Simulation summary

Formula, Symmetry, Case, Functional, Remark, Result
Cu3Ag, Pm-3m, on the lattice of Pt3Ag, BLYP, -, "near-Fermi-level density of states (DOS, window half-width ≈ 0.2 eV) 0.363 states/eV per atom; mean carrier speed at the Fermi energy 9.315 10⁵ m/s"
LaLi2NaP2, P-3m1, -, vdW-DF2, -, electron effective mass 0.57 m_0
HgPbSe2, I-42d, -, HSE06, -, mean atomic volume 34.6 Å^3/atom
NbTa2TiO8, C222, -, SOGGA, -, theoretical energy band gap 0.00 eV
BiSbSeTe2, R3m, -, r2SCAN+D3(BJ), -, B0 32 GPa
Al4Ga3P6As, R3m, -, r2SCAN-L, doubtful: it includes the strain energy of another functional's geometry, formation energy -0.62 eV per atom
Zn3Sn2Se2Te3, C2/m, -, PBEsol, -, formation energy -0.26 eV per atom
ZnAu2Ti, P4/mmm, -, PBEsol+DMFT, -, theoretical energy band gap 0.00 eV
Ir3PtZr2Si4, P-4m2, -, PBEsol, -, B0 221 GPa
InPt6Fe, P4/mmm, -, PET-OMat-S (machine-learned potential), -, lowest zone-centre optic mode frequency (negative when imaginary) 70.14 cm-1
CdGeP2, Amm2, -, rev-vdW-DF2, doubtful: it includes the strain energy of another functional's geometry, energy difference ΔE with respect to the I-42d ordered configuration 110.5 meV per atom
B2 CoGa, Pm-3m, +1.5% biaxial strain in the (111) plane, WC, -, "near-Fermi-level density of states (DOS, window half-width ≈ 0.2 eV) 0.733 states/eV per atom; mean carrier speed at the Fermi energy 2.574 10⁵ m/s"